DFT results

Calculations on RbK2ScI6 (R3) with r2SCAN+rVV10 yield a rubidium electric field gradient (Vzz) of 1.07 ×10²¹ V/m², a quadrupole asymmetry parameter for rubidium of 0.00, a size of the Rb NMR quadrupolar coupling CQ of 3.46 MHz, a frequency of the uppermost Rb NQR line of 1.73 MHz, a scandium electric field gradient (Vzz) of -0.07 ×10²¹ V/m² and a quadrupole asymmetry parameter for scandium of 0.00.
With r²SCAN, we obtain for Y2NiIr (P21/m) an interband ε2 at 0.5 eV of 40, an interband ε2 at 0.75 eV of 24, an interband ε2 at 1 eV of 28, an interband ε2 at 1.25 eV of 33, an interband ε2 at 1.5 eV of 32 and an interband ε2 at 2 eV of 25.
Calculations on Ti2Sn(PO4)3 (R-3c, no. 167) with HSE06 yield a calculated E_gap of 0.3 eV.
With r²SCAN, we obtain for Np2ONS (P3m1, no. 156) a number of electrons in occupied 6d states per Np atom of 1.5, a centre of gravity of the occupied Np 6d states with respect to the top of the valence band of -4.24 eV, a number of electrons in occupied 5f states per Np atom of 4.0, a centre of gravity of the occupied Np 5f states with respect to the top of the valence band of -0.88 eV, a number of electrons in occupied 2p states per O atom of 4.6 and a centre of gravity of the occupied O 2p states with respect to the top of the valence band of -5.08 eV.
Calculations on Fr2KMoF6 (Fm-3m, no. 225) with r2SCAN+U yield a total magnetic moment per atom of 0.3 μB/atom.
With r²SCAN, we obtain for Y3Co7B2 (R-3m, no. 166) a PDOS(EF) of yttrium 4d orbitals per eV per atom of Y of 0.21, a PDOS(EF) of cobalt 3d orbitals per eV per atom of Co of 0.40 and a PDOS(EF) of boron 2p orbitals per eV per atom of B of 0.099.
Calculations on La3PtAg (C2/m, no. 12) with r²SCAN yield a resistivity × MFP, worst axis of 40.2 ×10⁻¹⁶ Ω m² and a degree of transport spin polarisation of 5 %.
With r²SCAN, we obtain for SrV2O6 (C2/m) an energy spacing of the two uppermost valence bands of 0.21 eV.
Calculations on Li5SbS (P4/mmm, no. 123) with r²SCAN yield an antimony electric field gradient (Vzz) of 1.37 ×10²¹ V/m², a quadrupole asymmetry parameter for antimony of 0.00, a size of the Sb NMR quadrupolar coupling CQ of 18.0 MHz, a frequency of the uppermost Sb NQR line of 5.40 MHz, a sulfur electric field gradient (Vzz) of 1.10 ×10²¹ V/m² and a quadrupole asymmetry parameter for sulfur of 0.00.
With r²SCAN, we obtain for V4Ru5Si (P4/mmm, no. 123) a CIELAB lightness L* of 81, a CIE 1976 a* coordinate of 1, a yellowness (b*) of -3 and a CIELAB chroma C* of 3.
Calculations on CeBiFe2O6 (Pc, no. 7) with r2SCAN+U yield an electron DOS effective mass of 9.0 m_e, an effective density of states at the conduction band edge at 300 K of 6.8e+20 cm^-3, a splitting between the lowest CB and the next like-spin CB of 0.00 eV, an exchange splitting between the conduction band minima of the two spin channels of 0.01 eV, a hole density-of-states effective mass of 26 m_e and an effective density of states at the valence band edge at 300 K of 3.3e+21 cm^-3.
With r²SCAN, we obtain for Cs2MoAs2O9 (P-1) an As–O nearest-neighbor distance of 1.64 Å, a Mo–O nearest-neighbor distance of 1.71 Å and a Cs–O nearest-neighbor distance of 2.99 Å.